Computed values

According to r²SCAN+rVV10 with HSE06 band edges, Pa-3 RuTe2(100) on P-4m2 HgCdTe2(001) [zincblende (100)] has a VBO (RuTe2 − HgCdTe2) of -0.428 eV and a CBO (RuTe2 − HgCdTe2) of -0.160 eV.
At the r²SCAN+rVV10 level, Pt(111)/zircon-type ZrSiO4(100) (remark: this method failed a lab check: a work of adhesion's change between two substrates) shows an interface separation energy of 0.910 J/m², a Wad (capped at 2γ_metal) of 0.908 J/m² and a contact angle (CA) of 125 deg.
At the r²SCAN+rVV10 with HSE06 band edges level, the PbI2(0001) [4H polytype]/PtS2(0001) heterojunction shows a VBO (PbI2 − PtS2) of -0.619 eV and a CBO (PbI2 − PtS2) of 0.380 eV.
According to r²SCAN+rVV10, Pm-3m MgPd(110) on P42/mnm IrO2(100) has a work of separation per unit area of 3.39 J/m², a minimum atom–atom distance between film and substrate of 2.07 angstrom and a Φ(MgPd) − Φ(IrO2) of -1.93 eV.
According to r²SCAN+rVV10, a Gd2BiO2(001)/Sb2Se3(100) junction has a minimum atom–atom distance between film and substrate of 2.83 angstrom and an interface dipole barrier of -1.38 eV.
According to r²SCAN+rVV10, Fe(110)/X1 oxyorthosilicate-type La2SiO5(−101) has an interface spacing of 1.97 angstrom.
At the r²SCAN+rVV10 level, Os(0001)/HfO2(100) (polar orthorhombic hafnia type) shows an interface spacing of 1.84 angstrom.
According to r²SCAN+rVV10, a FeNi(101)/Mg2Sn(111) junction has a minimum atom–atom distance between film and substrate of 2.41 angstrom and an interface dipole barrier of 1.95 eV.